## clean β-Ga2O3(010) surface, Mo atom (bonded to 6 C, and to Ga of the surface) of intact adsorbed Mo(CO)6, coverage 0.73 per nm²
r²SCAN on r²SCAN+rVV10 geometries results
remark: the surface is metastable, as it has a lower form
ground-state q_Bader(Mo): 1.34 e
QTAIM charge of Mo in the presence of the core hole, including the hole's charge: 1.02 e
Bader electron gain ΔN of the adsorbate in response to core ionization (overestimates the transferred charge): 0.29